DFT results

crystal	symmetry	case	functional	remark	result
VCu	Cmmm, No. 65	-	r2SCAN	-	atomic volume 12.5 Å³ per atom
chalcopyrite magnesium silicon arsenide	-	shear strain of +1.8% between the [001] and [100] directions	PBEsol	-	E_strained − E_unstrained 0.969 meV/atom; shear stress component 0.741 GPa
Lu6P3TeSe2	C2/m, No. 12	-	PBEsol	-	bulk modulus K 89 GPa
InGaAl4Te6	Cm, No. 8	-	r2SCAN+D3(BJ)	-	crystallographic density D_x 4.546 g cm⁻³; average distance from each atom to its closest neighbor 2.604 Å; lattice parameter a 18.22 Å; unit-cell edge length b 4.114 Å; c-axis length 10.72 Å; conventional unit-cell parameter β 105.9 degrees
SnIn4Se7	P-3m1, No. 164	-	rVV10	without LO-TO splitting	highest Γ-point phonon frequency 181 cm-1
Li2MgHfSe4	P2/m, No. 10	-	HSE06	-	theoretical band-gap energy 1.51 eV
WTa2Mo6	P-31m, No. 162	-	PET-OMat-S (machine-learned potential)	-	stiffness matrix element C44 114.9 GPa; VRH Poisson's ratio 0.317; isotropic aggregate V_P 5.466 km s⁻¹; polycrystalline transverse sound velocity 2.830 km s⁻¹; θ_D from elastic constants 372.0 K
K2RhO2F	P-3m1, No. 164	-	r2SCAN	-	crystallographic density D_x 4.607 g cm⁻³; average distance from each atom to its closest neighbor 2.330 Å; lattice parameter a 3.268 Å; c-axis length 9.048 Å; average nearest-neighbor distance at the 6-coordinate K site 2.605 Å